1. pristine TiN(100), surface Ti atom (bonded to H and 5 N; 0.1 Å above the adsorbate-free surface's top heavy atom) beside reacted EtCOOH (split into C3H5O2 (on Ti) and H (on Ti)), adsorbed at an areal density of 0.86/nm²: RPBE ΔSCF on r2SCAN+rVV10 geometries (remark: its lab check passed, but had no case like this; its calibration, in a metal, may not carry over; other products may be lower) Fermi-referenced Ti 2p3/2 XPS binding energy calibrated to a single measured peak 454.95 eV
2. clean (001) face of TiSi2 in the C54 structure, surface Ti atom (bonded to 7 Si, and to Cl of the adsorbate; 0.1 Å above the adsorbate-free surface's top heavy atom) beside intact adsorbed AlCl3, adsorbed at an areal density of 0.64/nm²: RPBE ΔSCF on r2SCAN+rVV10 geometries (remark: its lab check passed, but had no case like this; the thin slab distorts; the surface is metastable, as it has a lower form; its calibration, in a metal, may not carry over; at best metastable, as a reacted form is lower; a bond of the surface opens) Fermi-referenced Ti 2p3/2 XPS binding energy calibrated to a single measured peak 454.02 eV